Simulation summary

LiAuCr₂O₄ [P3̄m1] | r²SCAN+U | heat of formation -2.0 eV/atom
IrAlSi [P21/m] | r²SCAN | heat of formation -0.6 eV/atom